Simulation summary

pristine surface of amorphous Al2O3, surface O atom (bonded to 2 Al; 0.9 Å below the surface's top heavy atom) by PBEsol ΔSCF on r2SCAN+rVV10 geometries (remark: one small patch, and a learned potential made the glass) -> O 1s binding energy (referenced to the vacuum level, calibrated to one measured line) 536.98 eV, O 1s BE shift from the substrate signal 0.09 eV
hydroxylated wurtzite ZnO(0001), with 5.6 bridging OH per nm², O atom (in C2H6GaO; bonded to H and Ga, and to Zn of the surface) of the adsorbed product of the step O-GaEt2* + H2O → O-GaEt(OH)* + C2H6 (earlier: GaEt3 binds at O-H and loses Et as C2H6), coverage 0.92 per nm² by PBEsol ΔSCF on r2SCAN+rVV10 geometries (remark: not checked against measurements; the slab has an unscreened polarization field; the product may have lower forms) -> EB(O 1s) − EB(O 1s of O bonded to 2 H in gas-phase H2O) -4.90 eV
amorphous multicomponent oxide with In, Ga and Zn cations in a mole ratio of 2:1:2, Zn atom (neighbours O at 1.90, 2.01 and 2.03 Å; H at 1.57 Å; nearest metal Zn at 2.79 Å; 1.57 Å from the defect) at an O vacancy holding one H (charge -1; as H on metal; the missing O was bonded to 1 In, 1 Ga and 2 Zn; nearest metals Ga at 1.5 Å, In at 1.9 Å, Zn at 2.2 Å, In at 3.0 Å and In at 3.6 Å) by r2SCAN ΔSCF (remark: not checked against measurements; a learned potential made the glass; metals trap two of the electrons, and in HSE06 such forms are almost never as stable as charge +1; without the cell's charged background, about 0.2 eV higher per unit of positive charge) -> zinc 2p core-level binding energy minus its mean value in the film without defects 0.20 eV
SiO2/Si(110) structure after nitridation, Si atom (bonded to 1 O at 1.64 Å and 3 Si at 2.33 to 2.36 Å; 1.1 Å into the Si from the interface) in a stack by PBEsol ΔSCF on HSE06 geometries (remark: atoms' shifts narrowly missed their lab check; one small model of the interface; the frozen core made Si's shifts 12% too large in test molecules) -> Si 2p core-level shift with respect to the mean binding energy in the silicon interior 0.74 eV, initial-state contribution to the Si 2p core-level shift relative to the mean line inside the Si 0.33 eV, screening contribution to the Si 2p binding energy shift relative to the average in the interior of the Si layer 0.41 eV
SiO2 (amorphous, dried, strained and exposed Si, free OH: 1.4/nm²), C atom (in C7H5CoO2; bonded to H, 2 C and Co; one of 5 alike) of reacted CoCp(CO)2 (inserted into a surface Si-O bond), surface coverage 0.69 nm⁻² by PBEsol ΔSCF on r2SCAN+rVV10 geometries (remark: its lab check passed, but had no case like this; one small patch, and a learned potential made the glass; the surface is metastable, as it has a lower form; other products may be lower) -> C 1s BE (vs. E_vac of the adsorbate-free surface, one-point calibration to experiment) 291.09 eV
the gas-phase dissociation IrCp2 → IrCp + Cp by ωB97M-V//ωB97X-D3(BJ) (remark: not checked against measurements) -> bond strength (BDE, 0 K) 4.57 eV
hydrolytic cleavage by liquid water of the Si–N bond in Si(OSiH3)2(NH2)-NHSiH3 (a molecular model of SiO_xN_y), +3 explicit H2O, pure H2O, associative by ωB97M-V/C-PCM//B3LYP-D4 (remark: this method missed its lab check; in ωB97M-V/SMD it lies below a neighboring minimum, so is no barrier from that side) -> Gibbs energy ΔG of the Si–N bond-breaking transition state TS3 at 25 °C referenced to infinitely separated reactants 31.1 kJ mol⁻¹
gas-phase reaction PHCl2 → PCl2 + H by a collision-limit estimate on ωB97M(2)//PBE0-D3(BJ) (remark: not checked against measurements) -> upper bound on log10(k∞/s⁻¹) at 200 °C -17.1, upper bound on log10(k∞/s⁻¹) at 300 °C -11.2, upper bound on log10(k∞/s⁻¹) at 400 °C -7.1
Al (Fm-3m, #225), (111) cleavage with F occupying interstitial sites on the fracture plane, 3.63 F atoms/nm² (1 per 4 primitive surface cells), charge-neutral supercell, cleaved between atomic layers 2.30 Å apart by PBEsol on rescaled r2SCAN geometries (remark: not checked against measurements) -> change in the work of rigid separation from the pure host value, per fluorine atom -1.44 eV, maximum traction under rigid separation (estimated at the r2SCAN peak-traction opening) 6.52 GPa, estimated change in peak cohesive stress (σ_max − σ_max,pure)/σ_max,pure at the r2SCAN peak-traction opening -46.3 %
bare Ru(0001), C atom (bonded to 2 H, and to 3 Ru of the surface) of intact adsorbed CH2, coverage 0.99 per nm² by r2SCAN+rVV10 -> shortest C–H bond length 1.10 Å, largest bond length d(C–H) 1.21 Å, minimum adsorbate–substrate bond length d(C–Ru) 2.06 Å, maximum C–Ru bond distance to the substrate 2.14 Å, perpendicular height above the outermost heavy atom of the adsorbate-free substrate 1.4 Å
Al(CH3)2(ads) → Al(CH3)(ads) + CH3(ads) on Al3Ta(110) with Al termination by RPBE//rev-vdW-DF2 (remark: this method puts whole depositions too far uphill) -> reaction energy at infinite separation of the adsorbed species 0.17 eV
clean Mo(110), N atom (bonded to 3 C, and to Mo of the surface; one of 2 alike) of intact adsorbed 1,3-dimethylimidazol-2-ylidene, surface coverage 0.89 nm⁻² by r2SCAN on r2SCAN+rVV10 geometries -> ground-state Bader charge of N -1.24 e, Q_Bader of N (final state, incl. core-hole charge) -1.21 e, increase in the adsorbate's Bader electron population with the core hole (an overestimate of the charge transfer) 0.77